Computed values

r2SCAN with HSE06 band edges run on sillimanite (Al2SiO5) (space group Pnma), B on Si's site (remark: further charges may be stable) finished: unpaired-spin count for q = 0 = 1, unpaired-spin count for q = -1 = 0.00
r2SCAN+U run on clinopyroxene NaGe₂VO₆(110) surface, GeO termination above O, from the bulk band edges finished: electron affinity χ = 4.04 eV
HSE06 run on CdZn4Se5 (space group I-4m2), interstitial Zn (remark: further charges may be stable) finished: (+2/0) charge transition level above the VBM = 1.91 eV, (+2/0) charge transition level below the CBM = 0.20 eV
r2SCAN run on YAgSn2S4 (space group P2/m), (10-1) surface, ending in half a plane of AgSn over S finished: shift of the outer Ag atoms toward the vacuum, relative to the slab midplane = -0.14 Å, shift of the outer Sn atoms toward the vacuum, relative to the slab midplane = -0.14 Å
r2SCAN+U run on VHfO₄(110) surface (space group I4₁md, no. 109), O termination above O and HfV, from the bulk band edges finished: IP = 6.21 eV
HSE06 run on LiVO(PO4) (space group Pnma), (100) surface, ending in O over O, 2 Li and O, from the bulk band edges finished: IP = 7.49 eV
r2SCAN run on rock-salt AgCl(100) surface (space group Fm3̄m, no. 225), AgCl termination above AgCl finished: mean of the two principal surface stresses (tension positive) = 0.7 N/m
HSE06 run on Sr2MnSb2 (space group Pnma), (010) surface, ending in Sr2MnSb2 over SrSb, from the bulk band edges finished: electron affinity χ = 2.85 eV
r2SCAN run on NpP₄S₁₂(110) surface (space group I4₁/a, no. 88), S termination above 2 S, S, P, P and S, from the bulk band edges finished: electron affinity χ = 5.44 eV
HSE06 run on LuRbO₂ (space group R3̄m, no. 166), cerium incorporated on the lutetium sublattice finished: (+1/0) charge transition level above the VBM = 3.01 eV, (+1/0) charge transition level below the CBM = 2.01 eV
r2SCAN+U run on Mn₂Ca₃O₆(001) surface (space group I4/mmm, no. 139), Ca termination above O, from the bulk band edges finished: IP = 3.37 eV
HSE06 run on SnMnZnF₆(101̄0) surface (space group P3̄1c, no. 163), Zn (out of ZnMn) termination above a half-occupied layer of F, a half-occupied layer of F, Mn (out of ZnMn) and Sn₂F₄, from the bulk band edges finished: IP = 6.76 eV